## tetragonal BaTiO$_{3}$ (P4mm), point defect $\mathrm{Se_{O}}$, at the 1b Wyckoff position with 2 Ti nearest neighbours, average distance 2.05 Å
HSE06 results
remark: the perfect host is probably unstable at 0 K; a further charge may be stable
maximum stable charge state, q$_{max}$: 4 e
lowest stable charge state: 0.00 e

## F-doped amorphous In-Ga-O (one F_O, In:Ga = 2:1), where the host O had one 1.83 Å bond to Ga and two bonds to In of 2.03 and 2.11 Å
HISS results
remark: a learned potential made the glass; not checked against measurements; one site in one model
Fermi level, counted upwards from the conduction band minimum, at which the ion takes two electrons and parts into a neutral O vacancy and a distant ion (charge +1): 0.51 eV

## zincblende ZnS, $\mathrm{Va_{Zn}}$–$\mathrm{Va_{Zn}}$, charge -2, atom: S with 3 Zn at 2.25 to 2.28 Å, 2.2 Å from the defect
PBEsol ΔSCF on r²SCAN geometries results
remark: such values missed their lab check, which had only other elements
E$_{B}$(S 2p) − E$_{B}$(S 2p, perfect crystal): -1.58 eV

## a-InGaZnO (In:Ga:Zn = 2:3:1), O atom (bonded to 3 Ga; 3.49 Å from the defect) at an O vacancy holding one H (charge -1; as H on metal; the missing O was bonded to 1 In, 2 Ga and 1 Zn; nearest metals In at 1.6 Å, Ga at 2.0 Å, Ga at 2.1 Å, Zn at 2.7 Å and Ga at 3.5 Å)
LAK on r²SCAN geometries results
remark: such values missed their lab check; a learned potential made the glass; it may ionize in a larger cell; metals trap two of the electrons, and in HSE06 such forms are almost never as stable as charge +1
NQCC C_Q for ¹⁷O: 4.61 MHz

## V_O filled by one H in amorphous In-Ti-O, In:Ti = 5:1, avg. over sites
r2SCAN results
remark: a learned potential made the glass; not checked against measurements; the RPA puts such levels lower in energy; single trapped electrons weren't searched, and may be lower in hybrids; some of its traps are shallow in r2SCAN, and may ionise in a larger cell; leaves out sites that trap nothing; at some sites another trap is over 1 eV lower
transition level (+/−) below E$_{c}$: -0.92 eV
energy separation E$_{C}$ − E$_{T}$ for the +1/-1 transition, each charge state having made any downhill hop: -1.00 eV

## interstitial O in amorphous In-Ga-Zn oxide (In:Ga:Zn = 1:1:4), at a site where it rests at charge 0 as a peroxide ion, with O bonded to Zn at 2.00 Å, In at 2.20 Å, and O bonded to Zn at 1.97 Å, Zn at 1.99 Å
HSE06 results
remark: a learned potential made the glass; not checked against measurements, and a related check on crystals missed; one site in one model; includes a lasting rearrangement of the glass
transition level (0/2−) above E$_{v}$: 1.44 eV

## gas-phase reaction SiHI(CH$_{3}$)$_{2}$ + HI → SiHI$_{2}$CH$_{3}$ + CH$_{4}$
PW6B95-D3(BJ)//ωB97X-D3(BJ) results
ΔH$_{r}$(T = 298 K): -81.9 kJ mol⁻¹

## hydroxylated α-cristobalite SiO$_{2}$(101) (single silanols, 4.9 OH/nm²), reaction O-WF5* + MeOH → O-WF4(OMe)* + HF (co-reactant's ligand exchange; following O-H* + WF6 → O-WF5* + HF; the grafted W is bonded to one O of the surface), slab area 1.63 nm² per cell
transition-state theory on rev-vdW-DF2//r²SCAN+rVV10 results
remark: r2SCAN+rVV10 missed its lab check on barriers
log10 of the gas-surface reaction rate per available site (s⁻¹) at a reactant partial pressure of 1 Torr and 100 °C: -1.8
log10 of the gas-surface reaction rate per available site (s⁻¹) at a reactant partial pressure of 1 Torr and 200 °C: -1.6
log10 of the gas-surface reaction rate per available site (s⁻¹) at a reactant partial pressure of 1 Torr and 300 °C: -1.4
log10 of the gas-surface reaction rate per available site (s⁻¹) at a reactant partial pressure of 1 Torr and 400 °C: -1.2
log10(k$_{f}$/s⁻¹) at 100 °C starting from the adsorbed pre-reaction complex: -0.9
log10(k$_{f}$/s⁻¹) at 200 °C starting from the adsorbed pre-reaction complex: 1.4

## bare Ru(0001), band of the antisymmetric Mo-F stretch of F bonded to Mo and Ru (the higher in wavenumber of 2 such; one mode per cell) at the reacting site after the step MoF6 → MoF5* + F*, 1.0 nm² cell
r²SCAN+rVV10 results
remark: not checked against measurements; the product may have lower forms
IR intensity per cell with the field normal to the surface: 0.0 km/mol

## initially bare NiSi(010), in the setting Pnma, whose b is the shortest axis, after adsorbing 7.1 S per nm², 1.13 nm² cell
RPBE//r²SCAN+rVV10 results
remark: a rebuilt layer, which a real surface needn't reach; the starting surface has a lower form
work function Φ: 4.85 eV
modification-induced work function change, ΔΦ: 0.30 eV

## OH/H-terminated Ge(100)-(2×1) (one of each per dimer, all OH on the same side of the dimer row), F atom (in C5H2F6O2; bonded to C; one of 6 alike) of reacted hexafluoroacetylacetone (enol) (turned into C5H3F6O3 (with OH from the slab, on Ge)), at a coverage of 0.78/nm²
PBEsol ΔSCF on r²SCAN+rVV10 geometries results
remark: its lab check passed, but had no case like this; other products may be lower
F 1s BE (vs. E$_{vac}$ of the adsorbate-free surface, one-point calibration to experiment): 692.41 eV

## aqueous half-reaction [WO3F(OH)]²⁻ + H2O + e⁻ ⇌ [WO2F(OH)3]³⁻
r²SCAN-D4/SMD//B3LYP-D4 with 12 explicit outer waters results
remark: the method's mean absolute error on like measurements is 0.30 V
standard reduction potential vs. SHE: -1.79 V

## orthorhombic PtSi (Pnma), brittle cleavage parallel to the (100) crystallographic plane, isostructural with MnP, b axis shortest and c longest, split between layers 0.81 Å apart to give two silicon-terminated surfaces
r2SCAN results
remark: in r2SCAN the structure is unstable, or nearly so, even before it's strained
broken-bond density: 37.2 per nm²

## a-InGaZnO (In:Ga:Zn = 1:2:1), O atom (bonded to 1 Ga and 3 Zn; 3.68 Å from the defect) at an O vacancy (charge +2; the missing O was bonded to 1 In, 2 Ga and 1 Zn; nearest metals In at 2.2 Å, Ga at 2.3 Å, Ga at 2.3 Å, Zn at 2.4 Å and Ga at 3.2 Å)
HSE06 on r²SCAN geometries results
remark: such values missed their lab check; a learned potential made the glass; includes a lasting rearrangement of the glass
NQCC C_Q for ¹⁷O: -3.47 MHz

## rutile TiO$_{2}$ codoped with 1 Y_Ti and 1 P_Ti per 16 f.u., most stable of the configurations considered, sp. gr. P1, a ≤ b (ideal rutile axes), single domain at 0 K, cell fixed at its stress-free shape and volume
PBEsol results
remark: the same calculation in r2SCAN+rVV10 missed its lab check; the rutile cell can't hold a distortion that may lower it; the cell is polar, so this may be a frozen ferroelectric's response; undoped rutile TiO2 comes out much too soft
mean zero-frequency dielectric permittivity ε(0): 205
static dielectric constant along a: 155
static ε$_{r}$ along b: 179
static dielectric constant along c: 282

## rutile (100) TiO$_{2}$/SnO$_{2}$ SL, period of 7 + 1 cation planes, relaxed to zero stress
r²SCAN+rVV10 results
remark: not checked against measurements; the rutile cell can't hold a distortion that may lower it
ΔE relative to 0.875 TiO$_{2}$ (rutile) + 0.125 SnO$_{2}$ (rutile): 29.0 meV per formula unit